With DFT (r2SCAN), we obtain for Pb6Hg2S3Se5 (Pm) a mean distance from the Hg site to its 6 nearest neighbours of 3.106 Å.

Calculations on HgGaSe2Br (P2/m) with DFT-PBEsol yield a mean distance from the Hg site to its 6 nearest neighbours of 2.874 Å.

Calculations on monoclinic ordered HgS0.25Se0.5Te0.25 (Cm, #8) with DFT-PBEsol yield a mean distance from the Hg site to its 6 nearest neighbours of 3.125 Å.

Calculations on monoclinic HgP4 (P21/c, #14) with DFT (r2SCAN) yield a mean distance from the Hg site to its 6 nearest neighbours of 2.874 Å.